Calculations on W2Si3C5 (R3m) with PET-OMAD-S (machine-learned potential) yield an elastic constant C44 of 66.53 GPa. With PW91, we obtain for omega-Nb (P6/mmm) an elastic constant C44 of -5.13 GPa.